First-principles data

SnPt2MoTe8 (space group P2/m) by r2SCAN+rVV10 → crystal density 8.290 g/cm³, mean NN distance 2.733 Å, cell length a 7.086 Å, cell parameter along the b axis 3.969 Å, lattice angle β of the conventional cell 91.62 degrees, average nearest-neighbor distance at the 3-coordinate Te site 2.775 Å
In$_4$Al$_3$As$_4$Sb$_3$ (space group R3m) by r2SCAN meta-GGA → crystal density 4.960 g/cm³, mean NN distance 2.590 Å, cell length a 4.336 Å, c lattice constant 74.35 Å, average nearest-neighbor distance at the 4-coordinate As site 2.616 Å
Au$_4$Ni$_3$ (space group Cm) by DFT (PBEsol) → crystal density 16.03 g/cm³, mean NN distance 2.611 Å, cell length a 8.690 Å, cell parameter along the b axis 3.743 Å, c lattice constant 6.197 Å, lattice angle β of the conventional cell 97.80 degrees
Bi4S3 (space group R-3m) by r2SCAN+D3(BJ) → crystal density 7.727 g/cm³, mean NN distance 2.854 Å, cell length a 4.161 Å, c lattice constant 80.17 Å, average first-shell bond length around the S site 2.873 Å [measured: Bi4S3 (ikunolite, R-3m): density = 7.97 g/cm³ (natural mineral, about 8% of S replaced by Se, X-ray cell)]